Compound; Space group; Case; Functional; Remark; Result
As2Se3; C2/m; interstitial Mn, in the growth that favours it most, with chemical potentials relative to the elements of -1.78 eV for Mn; r²SCAN+rVV10 with HSE06 band edges; "a lower state may be missing; the defect may not keep this charge in a larger cell; not checked against measurements"; defect formation energy of the -3 charge state for E_F at the valence band edge 5.42 eV
polar orthorhombic zirconium oxide; -; interstitial Fe atom (Feᵢ), in the growth that favours it most, with chemical potentials relative to the elements of 0 eV for Fe; r²SCAN with HSE06 band edges; "a lower state may be missing; not checked against measurements"; "defect formation energy of the -2 charge state for E_F at the valence band edge 13.45 eV; formation energy with the Fermi level at midgap 2.79 eV"
ordered Sc₀.₁₂₅Al₀.₈₇₅N; Cm; Ce incorporated on the Sc sublattice (Ce(Sc)), an ordered alloy, in the growth that favours it most, with chemical potentials relative to the elements of -0.63 eV for Ce and -1.59 eV for Sc; r²SCAN with HSE06 band edges; "the host itself is unstable; the chemical potentials are unsure; the defect may not keep this charge in a larger cell; not checked against measurements"; defect formation energy of the -2 charge state for E_F at the valence band edge 13.36 eV
cubic ceric oxide; -; substitutional gold impurity at the cerium site, growth conditions chosen to minimise the dopant's formation energy, chemical potentials of 0 eV (Au) and -8.97 eV (Ce) referenced to the elements; r²SCAN with HSE06 band edges; "a lower state may be missing; not checked against measurements"; "defect formation energy of the -2 charge state for E_F at the valence band edge 8.18 eV; defect formation energy of the -3 charge state for E_F at the valence band edge 11.25 eV"
InAlP2; P-4m2; La on In's site, in the growth that favours it most, with chemical potentials relative to the elements of -2.87 eV for La and 0 eV for In; r²SCAN with HSE06 band edges; "the defect may not keep this charge in a larger cell; not checked against measurements"; "defect formation energy of the +2 charge state for E_F at the valence band edge 3.15 eV; defect formation energy of the +1 charge state for E_F at the valence band edge 2.60 eV"
2H-molybdenum(IV) telluride; -; I incorporated on the Te sublattice (I(Te)), in the growth that favours it most, with chemical potentials relative to the elements of -1.06 eV for I and -0.35 eV for Te; r²SCAN+rVV10 with HSE06 band edges; "the defect may not keep this charge in a larger cell; not checked against measurements"; defect formation energy of the -3 charge state for E_F at the valence band edge 6.35 eV
BiSbTe₃; P2/m; Pb incorporated on the Sb sublattice (Pb(Sb)), an ordered alloy, in the growth that favours it most, with chemical potentials relative to the elements of -0.97 eV for Pb and -0.33 eV for Sb; r²SCAN+rVV10 with HSE06 band edges + a hydrogenic model with r²SCAN's band mass; "an unsure finite-size correction; not checked against measurements"; defect formation energy of the 0 charge state for E_F at the valence band edge 0.28 eV
ordered Ga₀.₂₅Al₀.₇₅P; P-43m; interstitial C atom (Cᵢ), an ordered alloy, in the growth that favours it most, with chemical potentials relative to the elements of 0 eV for C; r²SCAN with HSE06 band edges; "a lower state may be missing; not checked against measurements"; "defect formation energy of the +2 charge state for E_F at the valence band edge 3.28 eV; defect formation energy of the +1 charge state for E_F at the valence band edge 3.49 eV; defect formation energy of the 0 charge state for E_F at the valence band edge 4.32 eV; defect formation energy of the -1 charge state for E_F at the valence band edge 6.18 eV; defect formation energy of the -2 charge state for E_F at the valence band edge 8.25 eV; formation energy with the Fermi level at midgap 4.32 eV"
tetragonal barium titanium oxide; P4mm; Pd incorporated on the Ti sublattice (Pd(Ti)), in the growth that favours it most, with chemical potentials relative to the elements of -0.08 eV for Pd and -8.63 eV for Ti; r²SCAN with HSE06 band edges; "the perfect host is probably unstable at 0 K; not checked against measurements"; "defect formation energy of the 0 charge state for E_F at the valence band edge 0.52 eV; defect formation energy of the -1 charge state for E_F at the valence band edge 2.31 eV; defect formation energy of the -2 charge state for E_F at the valence band edge 4.36 eV; formation energy with the Fermi level at midgap 0.52 eV"
ordered In₀.₁₂₅Al₀.₈₇₅N; Cm; Ce incorporated on the In sublattice (Ce(In)), an ordered alloy, with chemical potentials relative to the elements of -3.43 eV for Ce and 0 eV for In; r²SCAN with HSE06 band edges; not checked against measurements; "defect formation energy of the +1 charge state for E_F at the valence band edge 0.10 eV; defect formation energy of the 0 charge state for E_F at the valence band edge 3.06 eV; defect formation energy of the -1 charge state for E_F at the valence band edge 8.18 eV; formation energy with the Fermi level at midgap 2.37 eV"
ordered Mg₀.₇₅Cd₀.₂₅Te; P-43m; Er incorporated on the Cd sublattice (Er(Cd)), an ordered alloy, with chemical potentials relative to the elements of 0 eV for Er and 0 eV for Cd; r²SCAN+rVV10 with HSE06 band edges + a hydrogenic model with r²SCAN's band mass; "the guest's 4f shell is frozen; not checked against measurements"; defect formation energy of the 0 charge state for E_F at the valence band edge -0.23 eV
GaAlSb2; P-4m2; Co on Al's site, an ordered alloy, in the growth that favours it most, with chemical potentials relative to the elements of -0.6 eV for Co and -0.47 eV for Al; r²SCAN+rVV10 with HSE06 band edges; not checked against measurements; "defect formation energy of the 0 charge state for E_F at the valence band edge 2.07 eV; defect formation energy of the -1 charge state for E_F at the valence band edge 2.18 eV; defect formation energy of the -2 charge state for E_F at the valence band edge 3.43 eV; formation energy with the Fermi level at midgap 1.63 eV"
ordered Hf₀.₅Zr₀.₅O₂; P-1; interstitial W atom (Wᵢ), an ordered alloy, with the pure elements as reservoirs; DFT-HSE06; "a lower state may be missing; a hybrid suits this metal reservoir poorly; not checked against measurements"; defect formation energy of the -2 charge state for E_F at the valence band edge 17.05 eV
ordered Ga₀.₈₇₅Al₀.₁₂₅As; F-43m; Si incorporated on the Ga sublattice (Si(Ga)), an ordered alloy, on the 4a site with 4 As neighbours at a mean 2.46 Å, in the growth that favours it most, with chemical potentials relative to the elements of -0.16 eV for Si and -0.82 eV for Ga; r²SCAN with HSE06 band edges + a hydrogenic model with r²SCAN's band mass; not checked against measurements; defect formation energy of the 0 charge state for E_F at the valence band edge 1.08 eV
hexagonal lanthanum(III) oxide; -; Co incorporated on the La sublattice (Co(La)), in the growth that favours it most, with chemical potentials relative to the elements of -2.03 eV for Co and -7.53 eV for La; r²SCAN with HSE06 band edges; not checked against measurements; "defect formation energy of the -2 charge state for E_F at the valence band edge 7.86 eV; defect formation energy of the -3 charge state for E_F at the valence band edge 12.68 eV; formation energy with the Fermi level at midgap 1.35 eV"
ordered In₀.₂₅Al₀.₇₅As; P-43m; Ir incorporated on the Al sublattice (Ir(Al)), an ordered alloy, in the growth that favours it most, with chemical potentials relative to the elements of -1.11 eV for Ir and -0.96 eV for Al; r²SCAN with HSE06 band edges; not checked against measurements; "defect formation energy of the +2 charge state for E_F at the valence band edge 2.04 eV; defect formation energy of the +1 charge state for E_F at the valence band edge 2.29 eV; defect formation energy of the 0 charge state for E_F at the valence band edge 3.06 eV; defect formation energy of the -1 charge state for E_F at the valence band edge 4.54 eV; defect formation energy of the -2 charge state for E_F at the valence band edge 6.36 eV; defect formation energy of the -3 charge state for E_F at the valence band edge 9.01 eV"